Computed values

r2SCAN+rVV10 run on short-circuited TiN(111)/Hf0.5Zr0.5O2(001)/TiN(111) capacitor with a polar Pca2_1 film and Ti-terminated electrodes, 8 cation planes thick, ordered alloy, rock-salt TiN strained to fit the film, single domain, polarization counted from cubic fluorite, with Sn in place of all the outermost cations at its top interface, polarized toward the top interface (remark: the same calculation in HSE06 missed its lab check; an interface reacted) finished: electron barrier height for polarization directed away from the interface = 1.03 eV, n-type Schottky barrier with polarisation pointing towards the interface = 1.76 eV, Φp (P pointing away from the interface) = 3.62 eV, Φp (P pointing toward the interface) = 2.89 eV